At the r²SCAN level, CuPt-type AgPd shows an atomic volume of 15.9 A^3/atom.